Q: What does r2SCAN+D3(BJ) give for Ir<sub>2</sub>SnGeSe<sub>8</sub> [P-1, no. 2]?
A: The mean distance from Ge to its 6 nearest neighbours is 2.590 Å.

Q: What does r2SCAN give for Ir2SiGe3 [Pm]?
A: The mean distance from Ge to its 6 nearest neighbours is 2.637 Å and the mean distance from Si to its 6 nearest neighbours is 2.575 Å.

Task: estimate the r2SCAN result for SiGe<sub>3</sub>O<sub>8</sub> [P2, no. 3].
Answer: mean distance from Ge to its 6 nearest neighbours 1.888 Å and mean distance from Si to its 6 nearest neighbours 1.800 Å